Calculated properties

We ran r2SCAN on the (10-11) surface of HfMn2 (space group P63/mmc) (ending in half a plane of Mn over 2 Mn) and found that its outward relaxation of surface Mn atoms relative to the slab center is -0.14 Å.